With MACE-MPA-0 (machine-learned potential), we obtain for orthorhombic ordered Hf0.5Ti1.5Ru [#38] an enthalpy of formation of -0.49 eV/atom.
With PET-OMat-S (machine-learned potential), we obtain for tetragonal Hf1 Ir2 Sb2 Zr1 [#111] an enthalpy of formation of -0.69 eV/atom.